Q: What does r2SCAN meta-GGA give for Rb2SrPbBr6 (space group P21/c, no. 14)?
A: The calculated minimum direct band gap is 3.062 eV.

Q: What does PBE0 give for SnHfO4 (space group Cmmm, no. 65)?
A: The calculated minimum direct band gap is 4.621 eV.

Q: What does HSE06@PBE give for rock-salt magnesium selenide (space group Fm-3m, no. 225)?
A: The calculated minimum direct band gap is 3.381 eV.
When MgSe (zinc blende, F-43m) is measured, the band gap is 4.05 eV (300 K).

Q: What does RPBE give for zinc-blende TiC (space group F-43m)?
A: The calculated minimum direct band gap is 0.520 eV.

Q: What does HSE03 give for Pb4SSe3 (space group Imma, no. 74)?
A: The calculated minimum direct band gap is 0.552 eV.

Task: estimate the PBE+D3(BJ) result for SnZnO2 (space group P4mm) (at 2 GPa).
Answer: calculated minimum direct band gap 0.991 eV

Q: What does DFT (PBE) give for a sheet of TeO2?
A: The calculated minimum direct band gap is 2.612 eV.

Task: estimate the HSE03 result for InAlN2 (space group Pmn21, no. 31) (at 3 GPa).
Answer: calculated minimum direct band gap 1.925 eV
In the lab, Al0.5In0.5N (alloy, wurtzite, P63mc) shows an optical gap of 2.56 eV (film, sputtered on sapphire, degenerate n-type 10^20-10^21 cm-3, Burstein-Moss shifted).